Relaxed structures from a DFT study of the aqueous equilibrium [MoO4]²⁻ + C7H6O3 ⇌ [MoO3(C7H4O3)(H2O)]²⁻; ligand, in any protonation state: salicylate

They can include metastable forms and fragments. Learned potentials proposed many of the starting structures.

A dissolved species (7 C, 4 H, 1 Mo and 6 O atoms, charge -2, singlet), relaxed in B3LYP-D4 in a continuum of water:
18
pbc="F F F"
Mo 2.068 -2.274 -0.452
O 1.57 -0.366 -0.086
C 0.48 0.393 0.058
C 0.687 1.781 0.22
C -0.386 2.652 0.371
C -1.702 2.164 0.365
C -1.914 0.799 0.21
C -0.847 -0.106 0.056
C -1.141 -1.563 -0.095
O -0.152 -2.368 -0.236
O -2.325 -1.968 -0.077
H 1.715 2.15 0.221
H -0.197 3.722 0.493
H -2.547 2.846 0.482
H -2.93 0.4 0.206
O 2.082 -3.483 0.806
O 3.739 -1.765 -0.533
O 1.8 -3.014 -2.008

A dissolved species (7 C, 6 H, 1 Mo and 7 O atoms, charge -2, singlet), relaxed in B3LYP-D4 in a continuum of water:
21
pbc="F F F"
Mo 2.872 0.242 0.235
O 1.019 1.163 0.065
C -0.228 0.786 -0.154
C -1.268 1.675 0.215
C -2.603 1.347 0.013
C -2.953 0.116 -0.567
C -1.943 -0.763 -0.942
C -0.582 -0.457 -0.748
C 0.451 -1.435 -1.195
O 1.682 -1.227 -0.878
O 0.118 -2.439 -1.865
H -0.988 2.629 0.667
H -3.382 2.053 0.312
H -4.002 -0.146 -0.724
H -2.196 -1.721 -1.399
O 3.592 0.918 -1.2
O 3.865 -1.152 0.618
O 1.46 -0.847 2.055
O 3.271 1.372 1.511
H 0.624 -0.381 2.216
H 1.191 -1.734 1.767

A dissolved species (7 C, 6 H, 1 Mo and 7 O atoms, charge -2, singlet), relaxed in B3LYP-D4 in a continuum of water:
21
pbc="F F F"
Mo 2.211 -2.902 -0.425
O -2.872 -0.025 0.684
C -1.999 0.97 0.416
C -2.456 2.297 0.448
C -1.578 3.344 0.175
C -0.234 3.087 -0.136
C 0.219 1.772 -0.168
C -0.643 0.695 0.105
C -0.148 -0.718 0.071
O -0.968 -1.648 0.332
O 1.074 -0.908 -0.22
H -3.503 2.487 0.693
H -1.946 4.373 0.206
H 0.45 3.911 -0.351
H 1.261 1.555 -0.408
O 1.007 -3.247 -1.649
O 3.509 -1.784 -0.795
O 3.18 -4.583 -0.705
O 1.801 -3.102 1.268
H -2.334 -0.874 0.607
H 3.966 -4.698 -0.147

A dissolved species (7 C, 4 H, 1 Mo and 6 O atoms, charge -2, singlet), relaxed in B3LYP-D4 in a continuum of water:
18
pbc="F F F"
Mo -2.755 0.993 1.042
O -1.6 -0.151 -0.133
C -0.308 -0.377 -0.386
C -0.013 -1.322 -1.394
C 1.302 -1.626 -1.727
C 2.366 -0.997 -1.063
C 2.084 -0.066 -0.069
C 0.762 0.263 0.288
C 0.525 1.273 1.362
O -0.688 1.569 1.656
O 1.495 1.807 1.947
H -0.848 -1.806 -1.905
H 1.502 -2.361 -2.512
H 3.4 -1.233 -1.321
H 2.898 0.434 0.459
O -2.992 0.636 2.733
O -2.976 2.697 0.739
O -4.153 0.269 0.283

A dissolved species (7 C, 6 H, 1 Mo and 7 O atoms, charge -2, singlet), relaxed in B3LYP-D4 in a continuum of water:
21
pbc="F F F"
Mo -1.662 -2.262 0.433
O -1.271 -0.507 -0.591
C -0.426 0.504 -0.485
C -0.19 1.298 -1.634
C 0.679 2.381 -1.595
C 1.347 2.715 -0.405
C 1.12 1.949 0.732
C 0.245 0.845 0.722
C 0.032 0.076 1.981
O -0.633 -1.025 1.93
O 0.497 0.501 3.063
H -0.713 1.03 -2.556
H 0.842 2.973 -2.5
H 2.034 3.564 -0.373
H 1.626 2.196 1.667
O -1.109 -3.587 1.44
O -1.975 -3.047 -1.1
O -3.242 -1.857 1.048
O 0.796 -2.401 -0.27
H 1.044 -3.334 -0.362
H 0.959 -2.015 -1.145

A dissolved species (7 C, 6 H, 1 Mo and 7 O atoms, charge -2, singlet), relaxed in B3LYP-D4 in a continuum of water:
21
pbc="F F F"
Mo -3.194 -0.946 -1.539
O 0.657 2.55 1.324
C 1.375 1.434 1.07
C 2.72 1.39 1.47
C 3.485 0.253 1.223
C 2.925 -0.858 0.574
C 1.592 -0.814 0.174
C 0.796 0.321 0.411
C -0.636 0.363 -0.025
O -1.31 1.406 0.227
O -1.099 -0.655 -0.629
H 3.147 2.26 1.975
H 4.531 0.23 1.54
H 3.528 -1.748 0.382
H 1.141 -1.668 -0.334
O -3.748 -0.734 0.111
O -4.935 -1.178 -2.409
O -2.487 -2.501 -1.936
O -2.761 0.456 -2.496
H -0.262 2.358 0.959
H -5.463 -1.918 -2.07

A dissolved species with 12 outer waters (7 C, 28 H, 1 Mo and 18 O atoms, charge -2, singlet), relaxed in B3LYP-D4 in a continuum of water:
54
pbc="F F F"
Mo 1.243 -1.58 -0.389
O 1.295 0.398 -0.59
C 0.469 1.446 -0.575
C 1.04 2.717 -0.803
C 0.252 3.862 -0.79
C -1.13 3.776 -0.552
C -1.703 2.529 -0.337
C -0.927 1.353 -0.349
C -1.574 0.041 -0.134
O -0.856 -1.006 -0.084
O -2.833 -0.042 -0.004
H 2.113 2.774 -0.987
H 0.718 4.835 -0.967
H -1.746 4.677 -0.537
H -2.774 2.444 -0.151
O 1.084 -2.354 1.174
O 2.977 -1.605 -0.669
O 0.617 -2.613 -1.638
O -4.689 1.067 -1.718
H -4.43 1.989 -1.863
H -3.998 0.715 -1.113
O 3.951 1.896 1.34
H 4.492 2.35 2.004
H 4.158 0.93 1.453
O -3.411 -2.668 0.586
H -4.234 -2.597 1.119
H -3.205 -1.732 0.342
O -1.833 -4.037 -1.385
H -2.387 -3.597 -0.709
H -1.009 -3.509 -1.427
O 2.692 -1.852 3.323
H 2.072 -2.08 2.588
H 2.964 -2.706 3.693
O 1.604 0.667 -3.888
H 1.813 0.713 -4.832
H 2.471 0.486 -3.447
O 3.976 0.119 -2.603
H 3.67 -0.513 -1.914
H 4.248 0.926 -2.105
O -4.48 0.529 2.117
H -3.854 0.427 1.363
H -5.069 1.252 1.854
O 4.486 -0.758 1.489
H 4.024 -1.07 0.677
H 3.946 -1.142 2.218
O -1.28 -3.412 2.272
H -0.473 -3.032 1.864
H -2.016 -3.138 1.68
O 4.716 2.409 -1.228
H 4.474 2.26 -0.278
H 5.68 2.505 -1.23
O -5.593 -1.999 2.203
H -6.449 -1.995 1.748
H -5.291 -1.058 2.189

A dissolved species with 12 outer waters (7 C, 28 H, 1 Mo and 18 O atoms, charge -2, singlet), relaxed in B3LYP-D4 in a continuum of water:
54
pbc="F F F"
Mo 0.453 -0.62 0.757
O 0.11 1.221 1.42
C -0.941 2.016 1.654
C -0.673 3.383 1.874
C -1.708 4.278 2.12
C -3.04 3.835 2.158
C -3.31 2.487 1.951
C -2.281 1.56 1.697
C -2.615 0.127 1.5
O -1.668 -0.684 1.202
O -3.795 -0.276 1.635
H 0.366 3.717 1.841
H -1.477 5.334 2.284
H -3.853 4.538 2.351
H -4.338 2.122 1.982
O 0.571 -2.005 1.793
O 2.142 -0.139 0.554
O -0.004 -1.105 -0.865
O -1.439 -4.019 1.537
H -0.776 -3.321 1.719
H -2.313 -3.614 1.753
O -1.444 -3.47 -1.201
H -0.896 -2.656 -1.157
H -1.477 -3.764 -0.26
O 4.019 -1.509 -1.003
H 4.839 -1.282 -0.508
H 3.306 -1.119 -0.451
O -1.008 0.828 -4.355
H -1.419 0.34 -5.084
H -0.227 0.277 -4.084
O -2.238 0.409 -1.88
H -1.487 -0.049 -1.453
H -1.905 0.596 -2.788
O 2.625 2.134 -0.931
H 3.316 2.641 -0.48
H 2.452 1.361 -0.343
O 1.016 -0.72 -3.413
H 1.9 -0.294 -3.3
H 0.695 -0.877 -2.496
O 4.203 0.299 2.272
H 3.415 0.174 1.686
H 4.246 1.254 2.432
O -3.755 -1.971 -1.799
H -3.318 -1.093 -1.867
H -3.009 -2.573 -1.579
O 3.506 0.406 -2.948
H 3.803 -0.311 -2.337
H 3.251 1.127 -2.328
O -3.961 -2.965 1.958
H -3.909 -1.98 1.823
H -4.284 -3.077 2.864
O 6.155 -0.711 0.622
H 6.65 0.02 0.222
H 5.526 -0.278 1.252

A dissolved species with 12 outer waters (7 C, 30 H, 1 Mo and 19 O atoms, charge -2, singlet), relaxed in B3LYP-D4 in a continuum of water:
57
pbc="F F F"
Mo 1.622 0.966 0.423
O -0.205 2.004 0.302
C -1.389 1.726 -0.223
C -2.53 2.382 0.301
C -3.801 2.125 -0.2
C -3.984 1.21 -1.249
C -2.872 0.574 -1.786
C -1.572 0.808 -1.293
C -0.423 0.123 -1.935
O 0.746 0.235 -1.429
O -0.603 -0.56 -2.983
H -2.39 3.094 1.116
H -4.662 2.642 0.232
H -4.982 1.006 -1.643
H -2.993 -0.126 -2.613
O 2.516 2.214 -0.401
O 2.646 -0.448 0.281
O 0.062 -0.618 1.271
O 1.763 1.405 2.122
H -0.711 -0.264 1.78
H -0.264 -1.375 0.716
O -0.035 4.362 1.638
H -0.122 3.519 1.122
H -0.764 4.922 1.331
O 1.569 -2.013 3.161
H 0.943 -2.65 3.535
H 1.042 -1.51 2.499
O -0.253 -4.583 -3.801
H -0.957 -4.069 -3.339
H 0.009 -5.27 -3.169
O 2.541 4.792 0.637
H 2.588 3.923 0.177
H 1.621 4.801 0.987
O 1.439 -2.342 -3.524
H 0.925 -3.161 -3.699
H 0.747 -1.653 -3.366
O 2.076 -2.83 -0.903
H 2.325 -1.967 -0.487
H 1.926 -2.631 -1.862
O -0.544 -2.87 -0.059
H 0.382 -2.957 -0.393
H -1.107 -2.872 -0.863
O -1.956 -2.862 -2.498
H -2.92 -2.796 -2.572
H -1.6 -1.98 -2.764
O 3.46 3.433 2.968
H 2.897 2.655 2.755
H 3.265 4.038 2.221
O -0.22 2.358 3.71
H -0.37 3.189 3.219
H 0.543 1.966 3.217
O 3.844 -4.872 -0.46
H 3.206 -4.131 -0.613
H 3.411 -5.436 0.197
O -1.933 0.402 2.824
H -1.397 1.159 3.178
H -2.559 0.815 2.209

A dissolved species with 12 outer waters (7 C, 30 H, 1 Mo and 19 O atoms, charge -2, singlet), relaxed in B3LYP-D4 in a continuum of water:
57
pbc="F F F"
Mo 0.789 0.781 0.016
O -0.826 1.756 -0.778
C -1.906 1.437 -1.466
C -2.896 2.434 -1.646
C -4.06 2.167 -2.355
C -4.284 0.895 -2.909
C -3.32 -0.092 -2.741
C -2.126 0.15 -2.032
C -1.125 -0.939 -1.91
O -0.008 -0.703 -1.316
O -1.359 -2.074 -2.391
H -2.717 3.418 -1.208
H -4.808 2.956 -2.478
H -5.2 0.685 -3.465
H -3.474 -1.085 -3.167
O 1.897 1.449 -1.163
O 1.698 -0.58 0.671
O -1.084 -0.184 1.177
O 0.822 1.918 1.365
H -1.283 0.169 2.075
H -1.044 -1.161 1.297
O -0.159 -3.973 -0.76
H -0.465 -3.67 0.123
H -0.556 -3.326 -1.392
O 2.131 4.132 -1.713
H 1.317 4.388 -2.172
H 2.039 3.16 -1.571
O 1.164 0.734 3.881
H 1.143 1.158 2.992
H 1.384 -0.202 3.704
O -1.479 3.194 2.323
H -0.663 2.842 1.906
H -1.745 2.459 2.906
O -1.557 0.74 3.756
H -2.016 0.141 4.364
H -0.596 0.695 3.992
O 1.435 -1.996 2.915
H 2.114 -2.701 2.814
H 1.543 -1.459 2.086
O 2.376 -2.978 -0.406
H 2.149 -2.084 -0.045
H 1.492 -3.392 -0.576
O 1.859 4.488 1.078
H 1.974 4.497 0.104
H 1.494 3.593 1.249
O -0.839 -2.89 1.718
H -0.037 -2.699 2.272
H -1.5 -3.258 2.322
O 0.918 1.448 -3.824
H -0.003 1.154 -3.76
H 1.246 1.41 -2.901
O 3.18 -4 2.033
H 2.964 -3.694 1.116
H 4.132 -3.845 2.13
O 3.178 -2.151 -2.929
H 3.78 -2.826 -3.275
H 2.917 -2.485 -2.037
